r²SCAN+rVV10 run on Tb2GeBr2 in P-3m1 finished: electron effective mass in the ab plane = 0.21 mₑ, electron m* (∥ c) = 1.1 mₑ
r²SCAN+rVV10 run on SrAgSb in P63/mmc finished: V_zz(Sb) = -12.6 ×10²¹ V/m², asymmetry parameter of the electric field gradient at Sb = 0.00, modulus of the antimony nuclear quadrupole coupling e²Qq/h = 165 MHz, position of the highest-frequency peak in the antimony NQR spectrum = 49.4 MHz